Simulation summary

| Compound | Case | Functional | Remark | Segregation energy from the same defect in bulk NiSi2 (negative if bound) [eV] |
|---|---|---|---|---|
| diffusion of the Ni vacancy along the coincidence interface of Si-terminated NiSi2(111) with Si-terminated 3C-SiC(111) | matched at 9:13 surface cells, rotated by 13.9°, SiC strained by 2.9% and 2.9% | r2SCAN | this method missed its lab check; an idealized interface | -0.59 |